{"formula": "Sc3B5As8", "sg": "Pm", "xc": "GGA-PBEsol", "mean nearest-neighbour (NN) separation for arsenic [Å]": 2.063}
{"formula": "AsB₂In₄P₅", "sg": "No. 8", "xc": "GGA-PBEsol", "mean nearest-neighbour (NN) separation for arsenic [Å]": 2.265, "mean nearest-neighbour (NN) separation for phosphorus [Å]": 1.988}
{"formula": "Al₂As₇B₂In₄Sb", "sg": "No. 38", "xc": "r²SCAN", "mean nearest-neighbour (NN) separation for arsenic [Å]": 2.235}
{"formula": "As₄B₅P₄Sc₃", "sg": "No. 6", "xc": "GGA-PBEsol", "mean nearest-neighbour (NN) separation for arsenic [Å]": 2.053, "mean nearest-neighbour (NN) separation for phosphorus [Å]": 1.933}